[HSE06] Fe2NiBr6Cl2 [#147]: largest unsigned sphere-projected magnetic moment among iron sites = 3.83 μ_B, largest unsigned sphere-projected magnetic moment among nickel sites = 1.60 μ_B, largest unsigned sphere-projected magnetic moment among chlorine sites = 0.20 μ_B